Simulation summary

We ran rev-vdW-DF2 on RuH2(PF3)2* dissociation to RuH(PF3)2* + H* at the (0001) surface of ruthenium and found that its Ru-H distance in the transition state (breaking bond) is 2.55 Å, its magnitude of the transition state's imaginary frequency (rigid slab) is 348 cm-1, its net Bader charge on the adsorbate in the transition state is -0.37 e and its zero-point correction to the forward barrier is -0.06 eV.